First-principles data

Calculations on the gas-phase reaction TiF(OH)3 → Ti(OH)3 + F with ωB97M-V//PBE0-D3(BJ) yield a bond dissociation energy at 298 K (as an enthalpy) of 549.0 kJ mol⁻¹, a reaction free energy at 298 K and 1 bar of 507 kJ mol⁻¹, a reaction free energy at 500 K and 1 bar of 479 kJ mol⁻¹ and a reaction free energy at 700 K and 1 bar of 450 kJ mol⁻¹.
With rev-vdW-DF2//r2SCAN+rVV10, we obtain for OH adsorbed on Si(110), with one H on each top Si atom (coverage 0.80 per nm², intact) (remark: not checked against measurements; a bond of the surface opens) an adsorbate binding energy E<sub>b</sub> (more negative = stronger binding) of -2.34 eV.
Calculations on the aqueous cleavage of the In-N bond of In(OH)2(H2O)-NHIn(OH)2(H2O) (a cluster model of InN) by H2O2 (keeping its O-O bond) (3 further explicit waters, etchant at 1 mol/L, a path on which the metal first binds the new group) with PBE0-D3(BJ)/SMD//B3LYP-D4 (remark: this method missed its lab check; the change with temperature is unreliable; the metal has fewer neighbors than in many solids, so may react far more easily than its film; the metal may hold too few waters; ωB97M-V's barriers on metals are below measured ones; forms with a further bridge, which can be much lower, were left out) yield a lg(k/s⁻¹) per bond from Eyring theory at 80 °C and c(etchant) = 1 mol/L of 3.3.
Calculations on initially bare Ir(111), after adsorbing 15.7 Cl per nm² (0.76 nm² cell) with rev-vdW-DF2//r2SCAN+rVV10 (remark: a rebuilt layer, which a real surface needn't reach; r2SCAN+rVV10 missed its lab check on level shifts) yield an electronic work function of 7.12 eV and a work function shift with respect to the unmodified surface of 1.36 eV.
Calculations on an O vacancy in amorphous InGaZnO4 (cooled at 3 K/ps) with DFT-HSE06 (remark: a learned potential made the glass; not checked against measurements; the RPA puts such levels lower in energy; some of its traps are shallow in r2SCAN, and may ionise in a larger cell) yield a σ over samples of E(+2/0), each charge state at its most stable site of 0.18 eV.
With DD-RSH-CAM, we obtain for interstitial Au in MgO (Fm-3m) (remark: a lower state may be missing; spin-orbit coupling matters here, and is left out; less sure for a partly filled d or f shell; the host's gap may be too wide; this method missed its lab check) a (+/3+) charge transition level above the VBM of 2.23 eV and a (+/3+) charge transition level below the CBM of 6.29 eV.
With ωB97M-V//ωB97X-D3(BJ), we obtain for the C<sub>2</sub>H<sub>4</sub>⁺ + SiCl<sub>2</sub> + 2e⁻ fragmentation channel of gas-phase SiCl<sub>2</sub>(C<sub>2</sub>H<sub>4</sub>) under electron impact (remark: not checked against measurements) a thermochemical threshold E<sub>th</sub>(0 K) of 11.12 eV.
With B2GP-PLYP-D3(BJ)//ωB97X-D3(BJ), we obtain for gaseous NEt3 (name: triethylamine) a vertical ionization energy of 7.95 eV and a first adiabatic ionization energy of 7.30 eV.
Calculations on a Si atom (in C3H9Si; bonded to 3 C, and to O of the surface) of the adsorbed product of the step SiMe3(NMe2) → SiMe3* + NMe2* on clean anatase TiO<sub>2</sub>(101) (coverage 0.86 per nm²) with r2SCAN+rVV10 (remark: the product may have lower forms) yield a smallest bond length d(Si–C) of 1.86 Å, a largest bonded Si–C distance of 1.88 Å, a Si–O(surf) bond length of 1.68 Å and a height above the topmost non-hydrogen atom of the adsorbate-free surface of 1.7 Å.
Calculations on 1L-BN on polar 1L-In<sub>2</sub>Te<sub>3</sub> (α-In<sub>2</sub>Se<sub>3</sub> type) (√3×√3 on 1×1 cells, rotated by 30°, the polar layer strained to fit, as the polar layer's dipole switches from away from BN to toward it) with r2SCAN+rVV10 (remark: not checked against measurements) yield a total-energy change per area, ΔE<sub>tot</sub>/A of 0.40 meV/Å^2, a change in the electrostatic potential jump across the slab (upper minus lower vacuum) of 1.972 V and a change in the average electrostatic potential at the BN atoms relative to that at the polar-layer atoms of 0.968 V.
Calculations on the reaction BCl(PH<sub>3</sub>)(g) + e⁻ → BCl⁺(g) + PH<sub>3</sub>(g) + 2e⁻ with r2SCAN-D4//ωB97X-D3(BJ) (remark: not checked against measurements; a ground state's spin is unsure; the neutral has a lower form) yield a thermochemical threshold E<sub>th</sub>(0 K) of 9.64 eV.
With HSE06+D3(BJ)//r2SCAN+rVV10, we obtain for 4-atom Rh cluster on α-cristobalite SiO<sub>2</sub>(101) with 4.9 F per 100 Å² (unreacted with the surface) (remark: the same calculation in r2SCAN+rVV10 missed its lab check; rests on an intact structure that is metastable against reacting with the surface; the flat form isn't level) an energy of the heaped or upright form less the flat-lying form of -0.17 eV.
With ωB97X-D3(BJ), we obtain for gaseous Ru(cod)(CO)2⁻ (doublet, anion of: dicarbonyl(1,5-cyclooctadiene)ruthenium) a length of the shortest bond between central Ru and ligand C of 1.883 Å, a largest Ru–C separation between centre and ligand of 2.209 Å, a θ(C–Ru–C) of 98 deg, a smallest C-Ru-cod angle of 124 degrees and a largest C-Ru-cod angle of 133 degrees.
With PBEsol on r2SCAN geometries, we obtain for an extra Cu atom in amorphous SiOₓ with x = 1.5 (charge 0, mean over cells' lowest sites) (remark: not checked against measurements; the glass is a bond-switching model; the glass settled further in some cells) a dissolution energy relative to bulk Cu of 2.46 eV and a solution energy relative to a free copper atom of -1.61 eV.
With ωB97M-V//ωB97X-D3(BJ), we obtain for the dipolar dissociation (DD) channel e⁻ + LuOCl → O⁻ + [LuCl]⁺ + e⁻ (gas phase) (remark: not checked against measurements) a thermochemical threshold E<sub>th</sub>(0 K) of 11.18 eV.
With ωB97M-V/SMD//B3LYP-D4, we obtain for the oxidation of the Si–Si bond in the silicon cluster model SiH<sub>2</sub>F-SiH<sub>3</sub> by HO<sub>2</sub>⁻ in aqueous solution (3 further explicit waters, etchant at 1 mol/L, multistep oxidation) (remark: this method missed its lab check; the change with temperature is unreliable) a Gibbs free energy barrier at 80 °C (largest rise from the reactants or any preceding minimum) of 33.9 kJ mol⁻¹ and a lg(k/s⁻¹) per bond from Eyring theory at 80 °C and c(etchant) = 1 mol/L of 7.9.
With ωB97M-V/SMD//B3LYP-D4, we obtain for the oxidation of the Si–Si bond in the silicon cluster model Si(SiH<sub>3</sub>)<sub>2</sub>F–SiH<sub>3</sub> by aqueous peracetic acid (3 further explicit waters, etchant at 1 mol/L, multistep oxidation) (remark: this method missed its lab check; the change with temperature is unreliable) a Gibbs free energy barrier at 80 °C (largest rise from the reactants or any preceding minimum) of 90.0 kJ mol⁻¹ and a lg(k/s⁻¹) per bond from Eyring theory at 80 °C and c(etchant) = 1 mol/L of -0.4.
With binary-encounter-Bethe (BEB) theory on Hartree-Fock orbitals with an ωB97M-V threshold, we obtain for gaseous TiCl3I (name: trichloroiodotitanium) (remark: not checked against measurements; Hartree-Fock's electronic state may differ from DFT's) a total electron ionization cross section at 100 eV of 15.8 Å², a total electron ionization cross section at 200 eV of 12.2 Å², a total electron ionization cross section at 500 eV of 7.00 Å² and a total electron ionization cross section at 1000 eV of 4.20 Å².
Calculations on SiHCl<sub>3</sub> on Mo(110) bearing a (2×1) half layer of O at threefold sites (coverage 0.89 per nm², intact) with rev-vdW-DF2 (remark: not checked against measurements; at best metastable, as a reacted form is lower in r2SCAN+rVV10) yield an adsorbate binding energy E<sub>b</sub> (more negative = stronger binding) of -0.45 eV.
With RPBE ΔSCF on r2SCAN+rVV10 geometries, we obtain for a surface Co atom (bonded to 9 Co, and to O of the adsorbate; 0.1 Å above the adsorbate-free surface's top heavy atom; one of 5 alike) beside the adsorbed product of the step MoO2Cl2 → MoOCl2* + O* on bare Co(0001) (coverage 1.19 per nm²) (remark: its lab check passed, but had no case like this; the product may have lower forms; about the mean of a spin-split line) a ΔBE(Co 2p3/2) vs. the substrate peak of 0.03 eV.
With transition-state theory on PBEsol with r2SCAN+rVV10's prefactor, we obtain for a single Cu adatom on Ta(110) with Mg in a quarter of its top layer (remark: not checked against measurements; the added element's arrangement is assumed) a Γ<sub>hop</sub> per path in the easiest direction at 25 °C of 0.075 s⁻¹, a Γ<sub>hop</sub> per path in the easiest direction at 100 °C of 40 s⁻¹, a Γ<sub>hop</sub> per path in the easiest direction at 250 °C of 51000 s⁻¹ and a Γ<sub>hop</sub> per path in the easiest direction at 400 °C of 2.7e+06 s⁻¹.
With r2SCAN+rVV10, we obtain for a surface Mo atom (bonded to 3 N; 2.2 Å below the surface's top heavy atom; one of 16 alike) of clean β-Mo<sub>2</sub>N(001) surface a smallest bond length d(Mo–N) of 2.13 Å and a largest bonded Mo–N distance of 2.18 Å.
Calculations on BuPO3H2 adsorbed on 4H-SiC(0001), with one OH on each top Si atom (coverage 0.56 per nm², intact) with ωB97M-V//r2SCAN+rVV10 (remark: not checked against measurements; an idealized termination) yield an adsorbate binding energy E<sub>b</sub> (more negative = stronger binding) of -1.07 eV.
Calculations on Pca2_1 Hf<sub>0.5</sub>Zr<sub>0.5</sub>O<sub>2</sub>:(Gd,Ge) with 6.25% Gd and 3.12% Ge on the cation sublattice and 1.56% charge-compensating V_O on the O sublattice (stress-free, one quasi-random Zr15Hf14Gd2GeO63 cell, uniform polarization reversal with oxygen crossing the cation planes, through Pbcm) with DFT-r2SCAN (remark: the same calculation in r2SCAN+rVV10 missed its lab check; real films switch at far lower fields) yield an intrinsic coercive field from max. dE/dP along the path, forward switching of 17.8 MV/cm and an intrinsic switching field from the maximum slope of the energy path, backward of 23.6 MV/cm.
With ωB97M-V//r2SCAN+rVV10, we obtain for an inhibitor layer of (tert-butyl)(dimethylamino)dimethylsilane (bound by SiMe2(tBu)(NMe2) + H* → SiC6H15* + C2H7N) on amorphous Al2O3 with 7.2 OH per nm² (1.11 nm² cell) (remark: r2SCAN+rVV10 missed its lab check on layers' densities and losses; one patch of a glass that a learned potential made; the slab has a lower form; this layer may not form) a saturated surface coverage, with filling stopped when sites run out or the energy gain per further molecule is more than 0.6 eV below that of the first of 1.8 molecules per nm².
With DFT-PBEsol, we obtain for H in an interstitial position complexed with H in an interstitial position (H<sub>i</sub>–H<sub>i</sub>) in 2H-tungsten disulfide (2H polytype, at the measured lattice, charge 0, C2h symmetry, local vibrational mode: the highest of 5, mainly a stretch of H-H) a mode frequency (harmonic) of 3816 cm-1.
With RPBE//r2SCAN+rVV10, we obtain for H adsorbed on clean Cu(110), coverage 1.4 nm⁻² (0.72 nm² cell) (remark: r2SCAN+rVV10 missed its lab check on level shifts) an electronic work function of 4.29 eV and a work function shift with respect to the unmodified surface of -0.01 eV.
With DFT-r2SCAN, we obtain for an O atom (bonded to 1 In and 3 Zn; 2.85 Å from the defect) at an O vacancy (charge 0; the missing O was bonded to 2 In and 2 Zn; nearest metals Zn at 1.6 Å, In at 2.0 Å, Zn at 2.1 Å, In at 2.3 Å and Zn at 3.4 Å) in a-In-Zn-O (cation ratio In:Zn = 1:1) (remark: such values missed their lab check; a learned potential made the glass; it may ionize in a larger cell) a ¹⁷O NMR quadrupolar coupling parameter C_Q of 3.39 MHz and a quadrupolar asymmetry of 0.19.
With RPBE//r2SCAN+rVV10, we obtain for the reaction O-GaMe2* + H2O → O-GaMe(OH)* + CH4 (co-reactant's ligand exchange; following O-H* + GaMe3 → O-GaMe2* + CH4; the grafted Ga is bonded to one O and one OH of the surface) on hydroxylated (0001) surface of wurtzite-type ZnO, bearing 5.6 bridging OH groups per square nanometre (1.08 nm² cell) (remark: r2SCAN+rVV10 missed its lab check on barriers; the barrier may be largely the molecule's release from another site; the polar slab has an unscreened field) an activation barrier relative to the adsorbed state of 1.19 eV, an apparent barrier referenced to separated reactants of 0.52 eV, an E<sub>a</sub>,rev (from adsorbed products) of 1.49 eV and an overall barrier height, largest energy difference between any state and a later, higher one, counting desorption of 1.19 eV.
Calculations on a surface Hf atom (bonded to 6 O, and to 2 F of the adsorbate; 2.0 Å below the adsorbate-free surface's top heavy atom) beside the adsorbed product of the step O-MoF5* + H2O → O-MoF4(OH)* + HF (earlier: MoF6 binds at O-H and loses F as HF) on (-111)-oriented monoclinic HfO<sub>2</sub> after surface hydroxylation (2.3 × 10¹⁴ terminal and 2.3 × 10¹⁴ bridging OH groups/cm²) (coverage 0.76 per nm²) with HSE06 ΔSCF on r2SCAN+rVV10 geometries (remark: its lab check passed, but had no case like this; its calibration, in a metal, may not carry over; the product may have lower forms; less sure for a transition metal in a compound) yield a Hf 4f7/2 binding energy (referenced to the vacuum level of the adsorbate-free surface, calibrated to one measured line) of 21.71 eV.
With r2SCAN+rVV10, we obtain for a vacuum-separated Hf<sub>0.5</sub>Zr<sub>0.5</sub>O<sub>2</sub> (011) slab containing 4 cation layers and constructed from the monoclinic structure (space group P21/c) (Hf and Zr in alternate planes, bare) (remark: not checked against measurements) a surface stress f<sub>xx</sub> (x along the 5.11 Å cell edge, tensile > 0) of -2.15 N/m, a surface stress f<sub>⊥</sub> (perpendicular to the 5.11 Å cell edge, positive for tension) of 1.60 N/m and an absolute value of the shear surface stress τ<sub>xy</sub> with x parallel to the 5.11 Å lattice vector of 0.47 N/m.
With one-shot HSE06 on r2SCAN+rVV10 orbitals and geometries, we obtain for a freestanding (110) film of cubic-phase CeO<sub>2</sub> (fluorite, space group Fm-3m) with a thickness of 8 cation layers (in-plane lattice relaxed, with areas as cut, bare) (remark: not checked against measurements; one-shot gaps come out too wide in this compound; the k-mesh can miss a band edge) an EA (average of both surfaces) of 1.63 eV and a calculated energy gap (counting any surface states) of 4.20 eV.